a-InGaZnO4 cooled at a rate of 270 × 10¹² K/s, O atom (neighbours Ga at 1.93 Å (which has 5 O), Zn at 2.04 Å (4 O), In at 2.19 Å (6 O), In at 2.22 Å (6 O)), sample 4, generated by quenching, no defect introduced / LAK ΔSCF on r2SCAN geometries (remark: not checked against measurements; a learned potential made the glass) / O 1s BE shift vs. mean O BE of the defect-free film: 0.40 eV
2×1 Si(001) surface (clean except at the reaction site), band of the symmetric Si-H stretch of SiH2 bonded to Ge and Si (one mode per cell) at the reacting site before the step SiH2* → SiH* + H* (bridging neighbouring atoms of two dimers in one row (Si and Ge)), cell covering 2.4 square nanometres / rev-vdW-DF2 / harmonic frequency: 2077 cm⁻¹
reaction Mo((CH3)3CN)2(N(CH3)2)2* → Mo((CH3)3CN)2(N(CH3)2)* + N(CH3)2* on Mo(111) / RPBE//rev-vdW-DF2 / forward activation barrier from the adsorbed reactant: 0.02 eV / TS energy vs. gas-phase reactant: -0.32 eV
FeB-type TiSi [Pnma, No. 62] / rev-vdW-DF2 / nearest-neighbor Si-Si distance: 2.406 angstrom / closest Si-Ti contact: 2.553 angstrom / nearest-neighbor Ti-Ti distance: 3.195 angstrom